## triclinic C$_{13}$H$_{18}$O$_{2}$ (space group P$\bar{1}$)
r²SCAN+rVV10 results
elastic constant (C24): -1.7 GPa
elastic constant (C25): 0.0 GPa
elastic constant (C26): 0.5 GPa
elastic constant (C34): -3.3 GPa
elastic constant (C35): 0.6 GPa
elastic constant (C36): -1.2 GPa

## triclinic BaAg$_{2}$TiSe$_{3}$S (space group P1)
r²SCAN+rVV10 results
elastic constant (C11): 68.0 GPa
elastic constant (C12): 27.9 GPa
elastic constant (C13): 38.8 GPa
elastic constant (C22): 51.6 GPa
elastic constant (C23): 30.3 GPa
elastic constant (C33): 59.9 GPa